Relaxed structures from a DFT study of a kink in the step along [1-11] on the (110) surface of Ta (Im-3m); unreconstructed

They can include metastable forms, forms that only their symmetry keeps from distorting, and reference structures, such as a clean host or a free molecule. Many lattices were held, and may come from another functional.

A slab (19 Ta atoms), relaxed in PBEsol:
19
Lattice="2.8426 0 0 -0.9475 9.6631 0 0 0 23.6" pbc="T T F"
Ta -0.08 5.636 6.224
Ta 0.947 8.116 6.781
Ta -0.07 1.038 7.347
Ta 0.966 3.689 7.882
Ta 1.868 6.294 8.647
Ta -0.01 8.916 9.254
Ta 1.88 1.86 9.815
Ta -0.015 4.439 10.518
Ta 0.927 7.053 11.19
Ta 0 0 11.8
Ta 0.968 2.61 12.41
Ta 1.91 5.224 13.082
Ta 0.016 7.803 13.785
Ta 1.905 0.748 14.346
Ta 0.027 3.369 14.953
Ta 0.929 5.975 15.718
Ta 1.965 8.625 16.253
Ta 0.948 1.547 16.819
Ta 1.975 4.028 17.376

A slab (65 Ta atoms), relaxed in PBEsol:
65
Lattice="9.8472 0 0 1.6412 9.5698 0 0 0 24" pbc="T T F"
Ta 3.808 4.816 6.282
Ta 1.098 5.518 6.391
Ta 8.16 6.255 6.612
Ta 5.42 7.035 6.712
Ta 2.726 7.649 6.863
Ta 9.844 8.403 7.046
Ta 7.118 9.154 7.225
Ta 2.692 0.353 7.426
Ta 9.782 1.073 7.564
Ta 7.071 1.852 7.719
Ta 4.364 2.57 7.888
Ta 1.71 3.353 8.015
Ta 8.825 4.086 8.187
Ta 6.031 4.825 8.289
Ta 3.273 5.633 8.708
Ta 10.39 6.366 8.86
Ta 7.66 7.112 9.063
Ta 4.927 7.869 9.249
Ta 2.19 8.634 9.405
Ta 9.297 9.391 9.566
Ta 4.918 0.571 9.743
Ta 2.175 1.333 9.941
Ta 9.293 2.065 10.083
Ta 6.577 2.821 10.278
Ta 3.846 3.562 10.506
Ta 1.077 4.303 10.684
Ta 8.184 5.049 10.855
Ta 5.473 5.794 11.058
Ta 2.732 6.558 11.288
Ta 9.845 7.304 11.438
Ta 7.113 8.063 11.628
Ta 4.38 8.818 11.818
Ta 0 0 12
Ta 7.108 0.751 12.182
Ta 4.375 1.507 12.372
Ta 1.643 2.266 12.562
Ta 8.756 3.012 12.712
Ta 6.015 3.776 12.942
Ta 3.304 4.521 13.145
Ta 10.412 5.267 13.316
Ta 7.642 6.008 13.494
Ta 4.912 6.748 13.722
Ta 2.196 7.504 13.917
Ta 9.313 8.237 14.059
Ta 6.571 8.998 14.257
Ta 2.191 0.179 14.434
Ta 9.298 0.936 14.595
Ta 6.561 1.701 14.751
Ta 3.828 2.458 14.937
Ta 1.098 3.204 15.14
Ta 8.215 3.937 15.292
Ta 5.457 4.745 15.711
Ta 2.664 5.484 15.813
Ta 9.779 6.217 15.985
Ta 7.124 6.999 16.112
Ta 4.417 7.718 16.281
Ta 1.707 8.497 16.436
Ta 8.796 9.217 16.574
Ta 4.371 0.416 16.775
Ta 1.644 1.166 16.954
Ta 8.762 1.921 17.137
Ta 6.069 2.535 17.288
Ta 3.329 3.314 17.388
Ta 10.391 4.052 17.609
Ta 7.681 4.754 17.718

A slab (48 Ta atoms), relaxed in PBEsol:
48
Lattice="8.0402 0 0 4.0201 8.8381 0 0 0 23.7" pbc="T T F"
Ta 5.28 5.09 6.337
Ta 7.928 5.953 6.442
Ta 10.701 6.788 6.708
Ta 5.351 7.719 6.846
Ta 8.034 8.608 7.082
Ta 6.66 0.652 7.302
Ta 1.295 1.592 7.536
Ta 3.99 2.528 7.731
Ta 6.7 3.465 7.954
Ta 9.359 4.381 8.193
Ta 4.007 5.305 8.591
Ta 6.684 6.212 8.793
Ta 9.352 7.136 9.016
Ta 4 8.07 9.252
Ta 2.676 0.15 9.491
Ta 5.349 1.061 9.716
Ta 8.025 1.979 9.945
Ta 2.649 2.869 10.168
Ta 5.346 3.775 10.492
Ta 8.026 4.704 10.736
Ta 2.658 5.628 11.033
Ta 5.359 6.548 11.271
Ta 8.046 7.448 11.494
Ta 10.723 8.371 11.735
Ta 1.338 0.467 11.965
Ta 4.014 1.39 12.206
Ta 6.701 2.29 12.429
Ta 9.403 3.21 12.667
Ta 4.034 4.134 12.964
Ta 6.714 5.063 13.208
Ta 9.411 5.969 13.532
Ta 4.035 6.859 13.755
Ta 6.712 7.777 13.984
Ta 9.384 8.689 14.209
Ta 8.061 0.768 14.448
Ta 2.708 1.702 14.684
Ta 5.377 2.626 14.907
Ta 8.054 3.533 15.109
Ta 2.701 4.457 15.507
Ta 5.36 5.373 15.746
Ta 8.07 6.311 15.969
Ta 10.765 7.246 16.164
Ta 5.401 8.186 16.398
Ta 4.027 0.23 16.618
Ta 6.709 1.119 16.854
Ta 1.36 2.05 16.992
Ta 4.132 2.885 17.258
Ta 6.78 3.748 17.363

A slab (14 Ta atoms), relaxed in PBEsol:
14
Lattice="2.8426 0 0 -0.9475 9.6631 0 0 0 20.4" pbc="T T F"
Ta 0.44 2.463 6.246
Ta 1.468 4.946 6.784
Ta -0.561 7.564 7.345
Ta 1.446 0.531 7.913
Ta 2.371 3.136 8.659
Ta 0.475 5.779 9.226
Ta 1.4 8.388 9.821
Ta 0.495 1.275 10.579
Ta 1.421 3.884 11.174
Ta -0.476 6.528 11.741
Ta 0.449 9.132 12.487
Ta 2.456 2.099 13.055
Ta 0.427 4.717 13.616
Ta 1.455 7.2 14.154

A slab (49 Ta atoms), relaxed in PBEsol:
49
Lattice="9.8472 0 0 1.6412 9.5698 0 0 0 21" pbc="T T F"
Ta 9.857 1.241 6.284
Ta 7.13 1.934 6.402
Ta 4.34 2.666 6.623
Ta 1.607 3.457 6.696
Ta 8.755 4.069 6.859
Ta 6.031 4.821 7.053
Ta 3.304 5.576 7.221
Ta 10.352 6.345 7.44
Ta 7.591 7.083 7.577
Ta 4.881 7.865 7.702
Ta 2.164 8.584 7.888
Ta 9.356 9.364 8.034
Ta 4.993 0.524 8.218
Ta 2.197 1.264 8.295
Ta 9.287 2.075 8.702
Ta 6.566 2.798 8.866
Ta 3.837 3.548 9.062
Ta 1.1 4.306 9.23
Ta 8.205 5.075 9.389
Ta 5.466 5.844 9.551
Ta 2.723 6.593 9.72
Ta 9.816 7.365 9.945
Ta 7.104 8.093 10.109
Ta 4.388 8.835 10.266
Ta 0 0 10.5
Ta 7.1 0.735 10.734
Ta 4.385 1.477 10.891
Ta 1.672 2.204 11.055
Ta 8.765 2.977 11.28
Ta 6.023 3.726 11.449
Ta 3.283 4.495 11.611
Ta 10.389 5.264 11.77
Ta 7.652 6.022 11.938
Ta 4.923 6.772 12.134
Ta 2.202 7.495 12.298
Ta 9.292 8.306 12.705
Ta 6.495 9.046 12.782
Ta 2.132 0.206 12.966
Ta 9.324 0.986 13.112
Ta 6.608 1.704 13.298
Ta 3.897 2.487 13.423
Ta 1.136 3.224 13.56
Ta 8.185 3.994 13.779
Ta 5.457 4.749 13.947
Ta 2.733 5.501 14.141
Ta 9.881 6.113 14.304
Ta 7.149 6.904 14.377
Ta 4.358 7.635 14.598
Ta 1.632 8.329 14.716

A slab (37 Ta atoms), relaxed in PBEsol:
37
Lattice="8.0402 0 0 4.0201 8.8381 0 0 0 21" pbc="T T F"
Ta 8.001 1.293 6.341
Ta 2.602 2.141 6.464
Ta 5.369 2.972 6.738
Ta 8.053 3.913 6.877
Ta 2.687 4.806 7.109
Ta 5.337 5.688 7.32
Ta 7.996 6.637 7.521
Ta 10.676 7.571 7.743
Ta 5.366 8.507 7.978
Ta 4.005 0.575 8.231
Ta 6.706 1.501 8.6
Ta 1.336 2.407 8.818
Ta 4.004 3.329 9.039
Ta 6.69 4.267 9.267
Ta 9.375 5.207 9.494
Ta 4.008 6.105 9.69
Ta 6.698 7.018 9.93
Ta 9.365 7.922 10.2
Ta 0 0 10.5
Ta 2.695 0.916 10.8
Ta 5.362 1.82 11.07
Ta 8.053 2.733 11.31
Ta 2.685 3.631 11.506
Ta 5.37 4.571 11.733
Ta 8.056 5.51 11.961
Ta 10.724 6.432 12.182
Ta 5.354 7.337 12.4
Ta 8.055 8.263 12.769
Ta 6.695 0.331 13.022
Ta 1.384 1.267 13.257
Ta 4.064 2.202 13.479
Ta 6.723 3.15 13.68
Ta 9.373 4.032 13.891
Ta 4.007 4.926 14.123
Ta 6.691 5.866 14.262
Ta 9.458 6.697 14.536
Ta 4.06 7.545 14.659
